Hf₃Si₂ (P4/mbm, tetragonal) | GGA-PBEsol | logarithmic average phonon frequency ω_log: 17.4 meV | defect-free London length λL: 61 nm | clean-limit coherence length: 1696 nm | λ⟨ω²⟩: 211 meV²